Simulation summary

Rb2KAg3As2 (R-3m) by r²SCAN+rVV10 shifted to the HSE06 gap => refractive index at 589 nm (across c) 3.53, refractive index at 589 nm (along c) 3.09